Relaxed structures from a DFT study of interstitial C in In4AsP3 (P-43m)

They can include metastable forms and reference structures, such as a clean host or a free molecule. Learned potentials proposed many of the starting structures, and made any amorphous part.

A periodic cell (As6CIn24P18), relaxed in HSE06 with forces of up to 0.37 eV/Å left:
49
Lattice="-5.9341 -5.9341 5.9341 -5.9341 5.9341 5.9341 -5.9341 0 -11.8683" pbc="T T T"
P -8.913 -0.102 -8.768
In -10.389 -1.595 -7.358
In -7.481 1.531 -7.418
As -5.957 -0.004 -5.967
P -8.972 3.013 -5.973
P -8.909 -2.973 -5.85
In -10.434 -4.411 -4.415
In -7.437 -1.481 -4.408
In -10.372 1.525 -4.443
In -13.232 -1.3 -4.139
P -2.984 -0.094 -3.143
P -5.929 -2.953 -2.974
P -8.902 0.025 -2.977
P -11.89 2.999 -3.011
P -14.89 0.11 -2.875
P -11.813 -2.942 -2.844
In -4.4 -1.488 -1.551
In -7.416 1.554 -1.579
In -10.38 4.453 -1.561
In -13.378 1.597 -1.478
In -10.283 -1.482 -1.444
As -5.877 0.073 -0.064
P -8.909 2.978 -0.1
P -8.826 -2.973 0.005
As -11.867 0.037 -0.029
In -10.372 -4.426 1.438
In -13.434 -1.457 1.429
In -7.371 -1.445 1.441
In -10.365 1.577 1.444
In -7.402 4.379 1.379
In -1.529 -1.451 1.484
In -4.514 1.364 1.746
P -11.922 -2.942 2.817
P -8.861 0.086 2.839
P -5.885 -2.94 2.881
P -14.859 0.028 2.936
P -5.988 2.994 2.999
In -7.538 -4.397 4.124
In -10.316 -1.508 4.161
In -13.339 1.477 4.409
In -7.486 1.52 4.432
C -9.008 -3.004 4.981
As -11.771 -0.073 5.836
As -6.078 -5.791 5.876
As -5.959 0.007 5.933
P -8.905 3 5.919
P -8.638 -3.158 6.636
In -10.349 1.501 7.372
In -10.461 -1.424 10.39

A periodic cell (As6CIn24P18, charge +3, net moment 1 μB), relaxed in DD-RSH-CAM with forces of up to 0.11 eV/Å left:
49
Lattice="-5.9341 -5.9341 5.9341 -5.9341 5.9341 5.9341 -5.9341 0 -11.8683" pbc="T T T"
P -8.897 -0.005 -8.902
In -7.514 1.594 -7.483
As -5.815 0.21 -6.077
P -8.905 3.002 -5.918
As -11.895 0.032 -5.832
P -8.573 -3.242 -5.518
In -10.664 -4.466 -4.499
In -7.35 -1.162 -4.522
In -10.318 1.548 -4.418
P -11.928 -2.931 -2.995
P -8.893 0.046 -2.973
P -3.002 -0.012 -3.012
P -11.895 2.947 -2.993
P -14.844 0.01 -2.937
In -10.26 -1.606 -1.617
In -13.306 1.406 -1.493
In -7.446 1.538 -1.54
In -4.239 -1.295 -1.265
In -10.588 4.166 -1.263
In -7.384 -4.473 -1.215
As -11.726 -0.102 -0.111
P -8.89 -2.939 0.049
As -6.023 0.008 0.02
P -8.857 2.947 0.04
In -13.291 -1.484 1.422
In -1.549 -1.537 1.52
In -10.349 1.42 1.472
In -4.45 1.506 1.493
In -10.359 -4.333 1.563
In -7.48 -1.495 1.565
In -7.424 4.391 1.568
C -13.738 1.927 1.862
P -14.502 0.477 2.621
P -12.295 2.691 2.641
P -5.972 -3.007 2.988
P -11.893 -2.924 2.983
P -8.905 0.015 3.012
P -5.926 2.93 2.99
In -4.692 -1.276 4.25
In -7.507 -4.438 4.438
In -10.349 -1.521 4.427
In -7.427 1.5 4.435
In -4.412 4.402 4.406
As -6.038 5.828 5.847
P -8.925 -2.982 5.94
As -11.79 -0.089 6.045
P -8.919 2.903 5.953
In -7.517 -1.501 7.446
In -10.36 1.5 7.504

A periodic cell (As6CIn24P18, charge +2), relaxed in DD-RSH-CAM with forces of up to 0.16 eV/Å left:
49
Lattice="-5.9341 -5.9341 5.9341 -5.9341 5.9341 5.9341 -5.9341 0 -11.8683" pbc="T T T"
In -7.694 1.206 -7.211
As -11.811 0.01 -5.982
As -11.865 -5.928 -5.922
P -8.864 -2.983 -5.945
As -5.856 -0.038 -5.933
P -8.96 2.962 -5.908
In -10.252 -4.506 -4.466
In -7.38 -1.558 -4.44
In -10.412 1.511 -4.373
C -11.512 -3.243 -3.161
P -8.825 0.024 -3.039
P -2.957 -0.017 -2.981
P -11.88 2.986 -2.955
P -12.506 -2.309 -2.341
In -4.4 -1.509 -1.509
In -13.356 1.503 -1.533
In -7.4 1.518 -1.508
In -10.311 4.4 -1.542
In -10.026 -1.314 -1.308
P -8.823 -3.037 0.025
As -11.851 0.005 0
As -5.923 -0.016 -0.014
P -8.887 2.949 -0.019
In -10.343 -4.428 1.529
In -13.338 -1.555 1.491
In -7.415 -1.496 1.52
In -10.33 1.526 1.521
In -4.476 1.516 1.508
In -7.448 4.425 1.482
P -11.85 -2.982 2.95
P -3.016 -0.051 2.911
P -14.772 -0.044 2.95
P -5.954 -2.979 2.964
P -8.889 -0.005 2.957
P -11.838 2.957 2.975
P -5.954 2.974 2.952
In -7.428 -4.457 4.4
In -4.427 -1.583 4.407
In -10.371 -1.503 4.381
In -13.32 1.47 4.399
In -7.441 1.515 4.401
In -4.469 4.416 4.412
P -8.947 -3.029 5.876
As -11.849 -0.024 5.927
P -8.889 2.957 5.923
In -7.74 -1.243 7.121
In -10.403 1.55 7.406
In -7.431 4.403 7.418
P -8.967 0.044 8.906

A periodic cell (As6CIn24P18, charge +1, net moment 1 μB), relaxed in DD-RSH-CAM with forces of up to 0.34 eV/Å left:
49
Lattice="-5.9341 -5.9341 5.9341 -5.9341 5.9341 5.9341 -5.9341 0 -11.8683" pbc="T T T"
In -7.732 1.188 -7.276
As -5.842 0.001 -5.977
P -8.841 -2.957 -5.933
As -11.871 0.013 -5.912
P -8.942 2.98 -5.945
As -11.869 -5.848 -5.804
In -7.351 -1.495 -4.458
In -10.122 -4.483 -4.367
In -10.381 1.537 -4.397
P -8.772 0.093 -3.054
P -12.651 -2.975 -2.97
C -11.008 -2.974 -2.976
P -2.97 0 -2.958
P -11.878 2.985 -2.961
In -10.098 -1.467 -1.601
In -4.43 -1.52 -1.528
In -13.341 1.503 -1.506
In -7.379 1.55 -1.5
In -10.3 4.394 -1.548
As -11.789 -0.08 -0.128
P -8.824 -2.98 -0.019
As -5.92 -0.003 -0.005
P -8.877 2.961 -0.001
In -13.27 -1.568 1.42
In -10.362 1.474 1.448
In -10.303 -4.403 1.489
In -7.458 -1.46 1.51
In -1.532 -1.508 1.522
In -7.448 4.44 1.514
In -4.486 1.52 1.554
P -11.816 -2.978 2.936
P -11.842 2.938 2.933
P -6.055 -2.972 2.994
P -14.683 -0.111 2.962
P -3.141 -0.144 2.963
P -8.915 0.021 2.966
P -5.967 2.993 3.005
In -10.369 -1.498 4.4
In -13.313 1.478 4.418
In -7.462 1.515 4.438
In -7.479 -4.447 4.484
In -4.535 -1.635 4.487
In -4.518 4.473 4.487
P -8.917 2.979 5.941
P -8.966 -2.972 5.957
As -11.843 -0.012 5.952
In -7.774 -1.188 7.315
In -10.453 1.609 7.444
P -9.067 0.142 8.988

A periodic cell (As6CIn24P18, net moment 2 μB), relaxed in DD-RSH-CAM with forces of up to 0.17 eV/Å left:
49
Lattice="-5.9341 -5.9341 5.9341 -5.9341 5.9341 5.9341 -5.9341 0 -11.8683" pbc="T T T"
P -8.929 -0.082 -8.781
In -10.378 -1.592 -7.355
In -7.485 1.532 -7.424
As -5.959 -0.007 -5.973
P -8.975 3.006 -5.971
P -8.904 -2.982 -5.85
In -10.436 -4.412 -4.41
In -7.439 -1.479 -4.409
In -10.385 1.521 -4.448
In -13.233 -1.33 -4.145
P -2.984 -0.071 -3.127
P -5.928 -2.949 -2.972
P -8.909 0.027 -2.98
P -11.898 3.005 -3.019
P -14.891 0.088 -2.885
P -11.799 -2.946 -2.829
In -7.425 1.558 -1.588
In -10.38 4.447 -1.565
In -4.401 -1.482 -1.545
In -13.381 1.591 -1.494
In -10.272 -1.485 -1.435
As -5.878 0.089 -0.068
P -8.912 2.976 -0.094
P -8.814 -2.974 0.009
As -11.867 0.04 -0.033
In -10.372 -4.425 1.428
In -13.438 -1.452 1.422
In -7.364 -1.437 1.439
In -7.417 4.393 1.384
In -1.54 -1.437 1.481
In -10.367 1.571 1.454
In -4.547 1.401 1.752
P -11.927 -2.947 2.804
P -5.858 -2.926 2.862
P -14.857 0.026 2.937
P -8.872 0.066 2.852
P -6.015 3.013 3.017
In -7.509 -4.371 4.112
In -10.333 -1.535 4.175
In -13.335 1.474 4.404
In -7.498 1.512 4.433
In -4.529 4.507 4.47
C -8.969 -2.979 5.006
As -11.771 -0.077 5.838
As -6.077 -5.786 5.874
As -5.968 -0.004 5.929
P -8.905 3.005 5.917
P -8.585 -3.225 6.638
In -10.339 1.494 7.364

A periodic cell (As6CIn24P18, charge -1, net moment 1 μB), relaxed in DD-RSH-CAM with forces of up to 0.13 eV/Å left:
49
Lattice="-5.9341 -5.9341 5.9341 -5.9341 5.9341 5.9341 -5.9341 0 -11.8683" pbc="T T T"
In -7.502 -1.383 -10.041
P -9.015 0.141 -8.755
In -7.463 1.611 -7.402
In -10.439 4.335 -7.31
P -8.974 -2.963 -5.965
As -5.952 0.03 -5.956
P -8.94 2.946 -5.818
In -10.42 -4.438 -4.452
In -7.508 -1.482 -4.491
In -10.51 1.52 -4.402
P -5.958 -2.93 -3.093
P -2.95 0.043 -3.065
P -11.916 -2.931 -3.017
P -8.952 0.015 -3.005
P -5.939 2.971 -2.968
P -14.927 -0.109 -2.82
P -11.833 3.01 -2.817
In -4.291 -1.616 -1.649
In -10.383 -1.508 -1.557
In -7.411 1.446 -1.534
In -13.435 1.504 -1.518
In -10.286 4.434 -1.428
P -8.913 -3.003 -0.112
As -5.83 -0.1 -0.102
As -11.909 -0.023 -0.042
P -8.808 2.954 0.013
As -0.117 -0.05 0.068
In -7.418 -1.58 1.36
In -10.394 1.509 1.42
In -4.421 1.502 1.427
In -7.355 4.513 1.438
In -10.37 -4.388 1.467
In -13.392 -1.489 1.534
P -8.953 -0.133 2.742
P -5.862 3.007 2.849
P -6.029 -2.922 3.025
P -14.856 0.019 2.961
In -7.54 1.513 4.015
In -13.334 1.529 4.333
In -7.483 -4.446 4.434
In -10.345 -1.487 4.397
In -4.552 -1.439 4.511
C -8.864 2.864 5.049
P -8.905 -2.944 5.907
As -11.78 0.112 5.892
As -6.125 0.14 5.861
P -8.352 2.496 6.677
In -7.516 -1.423 7.432
In -10.409 1.505 7.671

A periodic cell (As6CIn24P18, charge +4), relaxed in DD-RSH-CAM with forces of up to 0.19 eV/Å left:
49
Lattice="-5.9341 -5.9341 5.9341 -5.9341 5.9341 5.9341 -5.9341 0 -11.8683" pbc="T T T"
In -7.523 1.601 -7.476
As -5.811 0.218 -6.078
P -8.922 3.009 -5.909
As -11.904 0.042 -5.83
P -8.58 -3.259 -5.499
In -10.699 -4.485 -4.506
In -7.336 -1.158 -4.532
In -10.327 1.543 -4.413
P -11.931 -2.931 -2.999
P -8.881 0.043 -2.984
P -2.993 0.012 -3.006
P -11.906 2.948 -2.981
P -14.862 0.013 -2.934
In -10.225 -1.638 -1.657
In -13.267 1.35 -1.525
In -7.45 1.538 -1.532
In -7.371 -4.495 -1.191
In -4.195 -1.238 -1.22
In -10.613 4.146 -1.232
As -11.697 -0.139 -0.142
P -8.889 -2.949 0.039
As -6.029 0.017 0.027
P -8.856 2.956 0.055
In -13.247 -1.521 1.377
In -10.311 1.364 1.423
In -1.559 -1.533 1.535
In -4.458 1.525 1.492
In -10.362 -4.328 1.574
In -7.486 -1.493 1.557
In -7.426 4.401 1.589
C -13.729 1.887 1.843
P -14.509 0.471 2.625
P -12.313 2.665 2.629
P -5.979 -2.991 2.987
P -11.899 -2.914 2.999
P -8.907 0.019 3.022
P -2.965 0.019 2.96
P -5.929 2.936 2.997
In -4.725 -1.223 4.211
In -7.505 -4.412 4.444
In -10.347 -1.514 4.433
In -7.432 1.518 4.443
In -4.422 4.406 4.41
As -6.058 5.819 5.84
P -8.93 -2.97 5.943
P -8.92 2.913 5.962
As -11.778 -0.096 6.063
In -7.523 -1.493 7.444
In -10.367 1.526 7.509

A periodic cell (As6CIn24P18, charge -2), relaxed in DD-RSH-CAM with forces of up to 0.15 eV/Å left:
49
Lattice="-5.9341 -5.9341 5.9341 -5.9341 5.9341 5.9341 -5.9341 0 -11.8683" pbc="T T T"
In -7.418 -1.423 -10.332
In -7.425 1.774 -7.676
P -8.811 -2.704 -6.215
As -6.114 0.042 -5.99
P -8.904 3.046 -5.95
As -11.987 -0.08 -5.807
In -10.392 -4.38 -5.348
In -10.355 1.512 -4.532
In -7.499 -1.473 -4.366
In -13.081 -1.815 -3.897
C -9.903 -4.979 -3.321
P -3.077 0.021 -3.055
P -11.072 -3.818 -2.961
P -8.973 0.044 -2.954
P -11.792 3.023 -3.023
P -6 -2.98 -2.923
In -10.65 -1.534 -1.737
In -13.338 1.577 -1.609
In -4.46 -1.492 -1.522
In -7.478 1.522 -1.532
In -7.42 -4.371 -1.3
In -10.424 4.354 -1.31
P -9.026 -2.853 -0.032
As -5.99 0.001 -0.026
As -11.931 0.054 0.002
P -8.901 2.89 0.11
In -4.412 1.56 1.35
In -10.464 -4.412 1.397
In -7.54 -1.473 1.497
In -13.41 -1.453 1.557
In -10.418 1.474 1.573
In -7.446 4.42 1.56
P -5.988 -2.88 2.943
P -2.99 0.119 2.881
P -5.922 2.901 2.934
P -11.88 -2.944 2.967
P -8.927 0.027 3.032
P -14.714 -0.143 3.34
In -7.625 -4.316 4.301
In -4.521 -1.28 4.326
In -10.356 -1.514 4.48
In -7.42 1.5 4.499
As -6.15 5.833 5.583
P -8.892 3.03 5.938
P -8.809 -2.842 5.985
As -11.815 0 6.042
In -10.342 1.591 7.49
P -8.868 0.07 8.839
In -10.312 -1.505 10.22

A periodic cell (As6CIn24P18, charge +2, net moment 2 μB), relaxed in DD-RSH-CAM with forces of up to 0.12 eV/Å left:
49
Lattice="-5.9341 -5.9341 5.9341 -5.9341 5.9341 5.9341 -5.9341 0 -11.8683" pbc="T T T"
In -7.425 -1.492 -10.349
In -7.5 1.444 -7.334
P -8.7 -2.809 -6.201
As -11.79 -0.043 -5.962
P -8.923 3.026 -5.937
As -6.017 -0.032 -5.82
In -10.337 -4.41 -5.375
In -13.239 -1.65 -4.521
In -10.32 1.493 -4.46
In -7.48 -1.559 -4.295
C -10.38 -4.451 -3.153
P -14.707 -0.117 -3.053
P -3.069 0.003 -3.034
P -11.792 3.001 -3.042
P -8.939 0.001 -2.933
P -11.57 -3.249 -2.776
In -13.264 1.477 -1.678
In -4.421 -1.518 -1.502
In -7.464 1.525 -1.511
In -10.296 -1.452 -1.359
In -10.473 4.368 -1.362
In -7.403 -4.336 -1.339
As -11.924 0.048 0.03
As -5.953 -0.009 -0.046
P -8.915 2.946 0.025
P -8.907 -2.933 0.132
In -4.443 1.521 1.396
In -10.484 -4.352 1.538
In -13.527 -1.355 1.531
In -10.354 1.495 1.546
In -7.482 4.424 1.526
In -7.39 -1.469 1.557
P -5.863 -3.001 2.915
P -2.927 0.1 2.87
P -5.96 2.898 2.9
P -11.996 -2.844 2.981
P -8.887 0.003 2.992
P -11.87 2.923 3.014
P -15.14 0.281 3.216
In -7.514 -4.409 4.25
In -4.393 -1.421 4.252
In -4.39 4.331 4.253
In -10.368 -1.481 4.419
In -7.427 1.49 4.452
As -6.068 5.778 5.644
P -8.87 -2.99 5.861
P -8.863 2.978 5.932
As -11.869 -0.036 5.972
In -10.278 1.453 7.401

A periodic cell (As6CIn24P18, charge +2), relaxed in DD-RSH-CAM with forces of up to 0.26 eV/Å left:
49
Lattice="-5.9341 -5.9341 5.9341 -5.9341 5.9341 5.9341 -5.9341 0 -11.8683" pbc="T T T"
In -7.404 -1.472 -10.366
In -7.492 1.437 -7.264
P -8.687 -2.815 -6.251
As -11.795 -0.027 -5.971
P -8.926 3.042 -5.936
As -6.025 -0.031 -5.756
In -10.336 -4.405 -5.411
In -13.157 -1.715 -4.52
In -10.319 1.492 -4.459
In -7.52 -1.6 -4.299
In -4.557 1.585 -4.342
C -10.382 -4.451 -3.246
P -14.669 -0.144 -3.093
P -3.069 -0.014 -3.029
P -11.755 3.041 -3.042
P -8.975 -0.044 -2.926
P -11.572 -3.276 -2.788
In -13.25 1.471 -1.723
In -4.43 -1.536 -1.501
In -7.474 1.513 -1.532
In -7.415 -4.329 -1.268
In -10.302 -1.482 -1.291
In -10.487 4.389 -1.292
As -5.94 0.007 -0.054
As -11.951 0.036 0.019
P -8.918 2.936 0.02
P -8.909 -2.938 0.187
In -4.418 1.537 1.392
In -13.599 -1.292 1.546
In -10.371 1.48 1.537
In -7.481 4.415 1.523
In -7.366 -1.447 1.566
P -5.851 -2.994 2.918
P -2.89 0.129 2.873
P -5.958 2.893 2.889
P -12.037 -2.824 2.961
P -8.888 0.011 2.986
P -11.901 2.893 3.019
P -15.161 0.301 3.211
In -7.52 -4.402 4.246
In -4.384 -1.395 4.247
In -10.379 -1.487 4.397
In -7.427 1.502 4.449
As -6.062 5.78 5.6
P -8.864 -2.964 5.846
P -8.861 2.985 5.944
As -11.863 -0.049 5.977
In -10.267 1.448 7.41
In -10.312 -1.602 10.159

A periodic cell (As6CIn24P18), relaxed in DD-RSH-CAM with forces of up to 0.14 eV/Å left:
49
Lattice="-5.9341 -5.9341 5.9341 -5.9341 5.9341 5.9341 -5.9341 0 -11.8683" pbc="T T T"
P -8.977 -0.099 -8.768
In -7.489 1.548 -7.474
As -5.97 0.009 -6.006
P -8.938 2.997 -5.951
P -8.942 -2.929 -5.83
In -10.398 1.53 -4.451
In -10.469 -4.395 -4.421
In -7.447 -1.444 -4.417
In -13.462 -1.171 -4.063
P -3.018 -0.151 -3.236
P -8.908 0.048 -2.985
P -11.897 3.018 -3.005
P -11.875 -2.885 -2.914
P -14.993 0.263 -2.751
In -4.392 -1.528 -1.597
In -7.401 1.57 -1.62
In -10.361 4.457 -1.565
In -10.301 -1.494 -1.494
In -13.363 1.666 -1.421
As -5.886 0.039 -0.125
P -8.893 2.962 -0.116
P -8.824 -2.98 -0.046
As -11.866 0.026 -0.042
In -7.364 4.371 1.325
In -10.382 -4.412 1.393
In -7.395 -1.451 1.411
In -10.357 1.553 1.431
In -13.389 -1.467 1.463
In -1.568 -1.447 1.505
In -4.528 1.336 1.657
P -8.835 0.087 2.842
P -11.822 -2.911 2.871
P -5.981 -2.942 2.917
P -14.862 0.031 2.916
P -11.872 2.974 2.915
P -5.92 3.011 2.947
In -7.591 -4.539 4.109
In -10.141 -1.553 4.277
In -13.318 1.458 4.373
In -7.437 1.545 4.403
In -4.542 -1.584 4.542
In -4.509 4.495 4.504
C -8.881 -3.106 5.169
As -11.719 -0.07 5.813
As -6.092 -5.829 5.888
P -8.905 2.995 5.903
As -6.037 0.009 5.988
P -8.329 -3.29 6.754
In -10.407 1.562 7.387

A periodic cell (As6CIn24P18, net moment 2 μB), relaxed in HSE06 with forces of up to 0.15 eV/Å left:
49
Lattice="-5.9341 -5.9341 5.9341 -5.9341 5.9341 5.9341 -5.9341 0 -11.8683" pbc="T T T"
In -7.429 -1.442 -10.328
In -10.42 -1.581 -7.38
In -7.678 1.378 -7.314
P -8.776 -2.926 -5.973
As -5.865 0.059 -5.983
As -11.871 0.02 -5.902
P -8.969 3.006 -5.89
As -11.806 -5.813 -5.801
In -7.35 -1.447 -4.456
In -10.062 -4.379 -4.362
In -10.365 1.52 -4.372
P -12.569 -3.207 -3.246
P -8.791 0.072 -2.992
P -11.857 3 -2.963
C -10.926 -2.97 -2.91
P -2.943 0.01 -2.942
In -10.109 -1.531 -1.537
In -4.407 -1.509 -1.512
In -13.304 1.5 -1.523
In -7.384 1.566 -1.504
In -10.315 4.451 -1.545
In -16.351 -1.435 -1.45
As -11.769 -0.063 -0.099
As -5.906 0.02 -0.008
P -8.879 2.999 -0.01
P -8.767 -2.96 0.063
In -13.285 -1.534 1.441
In -10.287 -4.403 1.499
In -10.34 1.498 1.459
In -4.445 1.532 1.539
In -7.428 4.452 1.518
In -7.388 -1.454 1.555
P -11.825 -2.969 2.919
P -11.831 2.971 2.938
P -5.978 -2.978 3.017
P -14.671 -0.065 2.976
P -3.095 -0.081 2.998
P -8.884 0.041 2.968
P -5.933 3.011 2.996
In -10.397 -1.467 4.362
In -13.303 1.516 4.442
In -7.434 1.545 4.447
In -7.445 -4.433 4.499
P -9.009 -2.953 5.867
As -11.827 0.015 5.961
P -8.872 3.015 5.961
In -7.7 -1.33 7.305
In -10.378 1.592 7.454
P -8.974 0.092 8.946

A periodic cell (As6CIn24P18, charge +1, net moment 1 μB), relaxed in DD-RSH-CAM with forces of up to 0.22 eV/Å left:
49
Lattice="-5.9341 -5.9341 5.9341 -5.9341 5.9341 5.9341 -5.9341 0 -11.8683" pbc="T T T"
In -7.458 -1.506 -10.338
P -8.897 -0.134 -8.732
In -7.492 1.527 -7.378
In -10.422 4.471 -7.359
In -10.411 -1.628 -7.332
As -5.96 -0.02 -5.948
P -8.943 3.003 -5.904
P -8.916 -2.978 -5.816
In -10.412 -4.442 -4.387
In -7.441 -1.486 -4.384
In -10.362 1.511 -4.41
In -13.242 -1.199 -4.098
P -2.968 -0.103 -3.119
P -11.877 2.969 -2.968
P -11.878 -2.967 -2.888
P -8.899 0.015 -2.949
P -14.913 0.137 -2.807
In -4.382 -1.537 -1.563
In -10.311 -1.517 -1.474
In -7.425 1.539 -1.541
In -10.37 4.436 -1.53
In -13.366 1.597 -1.417
As -5.888 -0.002 -0.084
P -8.897 2.973 -0.065
P -8.851 -3.008 -0.012
As -11.854 0.002 -0.017
As -0.123 0.083 0.002
In -10.36 -4.452 1.445
In -7.408 -1.494 1.426
In -10.36 1.548 1.447
In -7.371 4.367 1.396
In -13.385 -1.469 1.492
In -4.596 1.196 1.796
P -8.821 0.084 2.847
P -11.87 -2.982 2.883
P -5.928 -2.954 2.912
P -14.846 0 2.966
P -11.854 2.956 2.954
P -5.937 2.984 3.002
In -7.494 -4.484 4.188
In -10.287 -1.47 4.162
In -13.328 1.466 4.41
In -7.473 1.534 4.446
C -8.898 -2.975 5.062
As -11.755 -0.074 5.852
As -5.956 0.013 5.937
P -8.906 2.982 5.946
P -8.899 -2.977 6.703
In -10.364 1.499 7.407

A periodic cell (As6CIn24P18, charge +1, atomic moments summing to 0.5 μB), relaxed in r2SCAN+rVV10 with forces of up to 0.13 eV/Å left:
49
Lattice="-5.9341 -5.9341 5.9341 -5.9341 5.9341 5.9341 -5.9341 0 -11.8683" pbc="T T T"
In -7.457 -1.505 -10.339
P -8.898 -0.14 -8.729
In -7.491 1.523 -7.377
In -10.425 4.474 -7.354
In -10.417 -1.63 -7.329
As -5.958 -0.024 -5.95
P -8.944 2.999 -5.904
P -8.919 -2.977 -5.815
In -10.416 -4.444 -4.39
In -7.442 -1.486 -4.387
In -10.365 1.509 -4.409
In -13.247 -1.194 -4.093
P -2.966 -0.106 -3.127
P -11.879 2.971 -2.966
P -11.879 -2.967 -2.888
P -8.897 0.016 -2.948
P -14.917 0.141 -2.801
In -4.381 -1.535 -1.566
In -10.313 -1.516 -1.475
In -7.421 1.542 -1.542
In -10.368 4.436 -1.53
In -13.365 1.6 -1.413
As -5.885 0 -0.087
P -8.896 2.972 -0.065
P -8.85 -3.007 -0.014
As -11.852 0.004 -0.014
In -10.362 -4.455 1.442
In -7.403 -1.493 1.423
In -10.361 1.551 1.447
In -7.365 4.366 1.39
In -13.383 -1.467 1.491
In -4.596 1.192 1.799
P -8.818 0.087 2.841
P -11.867 -2.98 2.881
P -5.929 -2.958 2.911
P -14.845 0.002 2.965
P -11.856 2.958 2.953
P -5.934 2.985 3.003
In -7.504 -4.482 4.186
In -10.276 -1.473 4.159
In -13.326 1.465 4.41
In -7.472 1.534 4.446
C -8.898 -2.975 5.072
As -11.751 -0.08 5.846
As -6.065 -5.846 5.934
As -5.96 0.012 5.938
P -8.908 2.983 5.944
P -8.899 -2.977 6.718
In -10.366 1.494 7.403
